{"compound": "reaction of adsorbed HCl with adsorbed O to give adsorbed OH and adsorbed Cl on the Al-terminated (110) surface of Al3Ta", "method": "optB88-vdW//rev-vdW-DF2", "remark": "not checked against measurements", "reaction energy with each species adsorbed separately [eV]": -1.21}
{"compound": "amorphous oxide with a metal composition of In:Ga:Zn = 2:2:1", "system": "O atom (bonded to 2 In, 1 Ga and 1 Zn at 1.88 to 2.25 Å), quenched structure 2, no defects", "method": "r²SCAN", "remark": "such values missed their lab check; a learned potential made the glass", "¹⁷O quadrupole coupling constant (C_Q) [MHz]": 1.61, "η (EFG)": 0.18}
{"compound": "β-Ga2O3:Sb (C2/m) with [Sb] = 3.2×10²¹ cm⁻³ (8.33% of the Ga sites)", "system": "periodic neutral impurity centers of C1h symmetry, 6 O in the first coordination shell, pristine r2SCAN lattice vectors, non-SOC calculation", "method": "HSE06 on r2SCAN geometries", "remark": "not checked against measurements", "calculated mean energy of the Sb s level in the gap (above the valence band edge) [eV]": 2.64, "calculated bottom of the Sb s level in the gap (above the valence band edge) [eV]": 2.43, "calculated top of the Sb s level in the gap (above the valence band edge) [eV]": 2.75, "filling of the Sb s level in the gap [%]": 100, "share on Sb of the Sb s level in the gap [%]": 36}
{"compound": "amorphous Al2O3 film surface with an areal OH density of 7.2/nm²", "system": "reaction [C6H6N]* + AlMe2(OiPr) → Me* + [C6H6N]AlMe(OiPr) (AlMe2(OiPr) = isopropoxodimethylaluminium) at a full inhibitor layer of aniline (bound by aniline + OH* → C6H6N* + H2O; 4.5 per nm²), 1.11 nm² supercell", "method": "ωB97M-V//r2SCAN+rVV10", "remark": "not checked against measurements; a higher saddle may lie on the way; an unconfirmed saddle; one patch of a glass that a learned potential made; the slab has a lower form", "ΔETS (vs. separated reactants) [eV]": 2.00, "Ea from the adsorbed state [eV]": 2.61}
{"compound": "Σ85 (920)[001] symmetric tilt grain boundary in fcc Cu", "method": "r²SCAN", "distance from the center of the largest interstitial hole to the nearest nucleus [Å]": 2.05}
{"compound": "gaseous Sn(OAc)", "system": "name: (acetato)tin", "method": "B2GP-PLYP-D3(BJ)//ωB97X-D3(BJ)", "remark": "not checked against measurements", "IE_v [eV]": 6.67, "adiabatic ionization energy (AIE) [eV]": 6.55, "vertical electron affinity [eV]": 0.38, "adiabatic electron affinity (rearranged anion) [eV]": 0.79, "vertical electron detachment energy of the rearranged anion [eV]": 1.37}
{"compound": "InGaZnO4 in a low-density amorphous state at 5.24 g/cm³", "system": "O atom (neighbours Zn at 1.92 Å (which has 4 O), Zn at 2.11 Å (5 O), In at 2.12 Å (6 O), In at 2.16 Å (6 O)), pristine structure from quench run 2, 1 eV line broadening, absolute energy scale set by the measured peak of ZnO", "method": "LAK with a full core hole on r2SCAN geometries", "remark": "such values missed their lab check; a learned potential made the glass", "O K-edge onset energy (σ = 0.25 Mb) [eV]": 531.74, "O K-edge XAS centroid (528–548 eV) [eV]": 538.65, "O K-edge XANES peak energy (peak 1 of 4) [eV]": 534.5, "hν at the 2nd of 4 O K-edge absorption maxima [eV]": 538.7, "O K-edge XAS peak energy E_peak (3rd of 4) [eV]": 541.5, "position of the 4th of 4 absorption peaks at the O K edge [eV]": 546.3}
{"compound": "ruthenium aluminide", "space_group": "Pm-3m", "system": "Cl randomly substituted for Ru, 12% of Ru sites, equivalent to 6.1 per 100 total lattice sites", "method": "GGA-PBEsol", "remark": "many defects may have changed form on relaxing", "Fermi-level DOS per atom [states/(eV atom)]": 0.56}